First-principles data

| compound | space group | theory | shear modulus (Hill average) [GPa] | Young's modulus (Hill average) [GPa] | energy of mixing from GaSb and AlSb in the F-43m structure [meV/atom] | Poisson's ratio (Hill average) | Vickers hardness (empirical estimate) [GPa] | longitudinal speed of sound in a polycrystal [km/s] |
|---|---|---|---|---|---|---|---|---|
| ordered Al0.75Ga0.25Sb | P-43m, #215 | PET-OMat-S (machine-learned potential) | 29.21 | 73.03 | 1.721 | 0.250 | 4.411 | 4.471 |